| Compound | Space group | System | Theory | Remark | Conduction-band effective mass [m₀] | observed |
|---|---|---|---|---|---|---|
| tetragonal lead titanium oxide | - | under 10 GPa pressure | GLLB-SC | doubtful | 0.85 | - |
| zinc-blende cadmium(II) telluride | F-43m | -0.5% biaxial strain parallel to (110) | PBEsol+D3 | - | 0.05 | unstrained CdTe (F-43m): electron mass 0.096 m_e (298 K, density-of-states) |
| BN | F-43m | +2% biaxial strain in the (001) plane | PBEsol | - | 0.39 | - |
| B1 magnesia | - | biaxially strained by -3.6% in the (111) plane, cell otherwise fixed | PBE | - | 0.35 | - |